PtAl2 [Fm-3m], Cl in an interstitial position, competing low-energy geometry with off-lattice host Al, Cl coordination: 2 Al + 2 Pt, d(Cl–nearest ideal Al site) = 1.57 Å by r2SCAN+rVV10 on rescaled r2SCAN geometries (remark: not checked against measurements; a lower, broken-up form of the interstitial isn't counted) => relative energy (above r2SCAN's most stable site, which has Cl next to 3 Pt and 4 Al, host Al displaced off the lattice sites; without zero-point energy) 0.20 eV
TiAlN2 [I41/amd], interstitial H, another low site, H next to 1 N, 0.90 Å from the nearest ideal N site by RPBE on rescaled r2SCAN geometries (remark: not checked against measurements) => relative energy (above r2SCAN's most stable site, which has H next to 2 Ti and 4 N and 2 Al; without zero-point energy) 0.00 eV
TiAl3 [I4/mmm], interstitial O, another low site, O next to 3 Al and 1 Ti, 1.61 Å from the nearest ideal Al site by r2SCAN+rVV10 on rescaled r2SCAN geometries (remark: not checked against measurements) => relative energy (above r2SCAN's most stable site, which has O next to 3 Al and 2 Ti; without zero-point energy) 0.12 eV
Cu [Fm-3m], He in an interstitial position, competing low-energy geometry, He–Cu coordination number 6, d(He–nearest ideal Cu site) = 1.79 Å by PBEsol on rescaled r2SCAN geometries (remark: not checked against measurements) => relative energy (above r2SCAN's most stable site, which has He next to 4 Cu; without zero-point energy) 0.02 eV